Simulation summary

Al<sub>12</sub>Ni (001) surface (space group Im-3), 7.5 Å slab by HSE12s → work function 4.04 eV
NiPd<sub>2</sub>F<sub>8</sub> (100) surface (space group C2/m), 4.5 Å slab by HISS (remark: not the ground state; doubtful: this k-mesh is coarse for a metal) → work function 8.44 eV
GaRu<sub>3</sub>Sc<sub>4</sub> (10-10) surface (space group R-3m), 6.5 Å slab by WC → work function 3.16 eV
AgNiPt<sub>2</sub> (110) surface (space group P4/mmm), 3.9 Å slab by DFT (PBEsol) → work function 5.30 eV
Sc<sub>2</sub>N (11-20) surface (space group P6<sub>3</sub>mc), 8.0 Å slab by DFT (r2SCAN) → work function 3.10 eV
Ag<sub>2</sub>Ca<sub>3</sub> (100) surface (space group P4/mbm), 16.0 Å slab by DFT (PBEsol) → work function 2.97 eV
ordered Mg<sub>0.5</sub>Zn<sub>0.5</sub>Ag (110) surface (space group Fm-3m), 9.0 Å slab by r2SCAN+SOC → work function 4.34 eV
Pd<sub>6</sub>Ca<sub>2</sub>Si (0001) surface (space group R-3m), 5.0 Å slab by DFT (r2SCAN) → work function 4.38 eV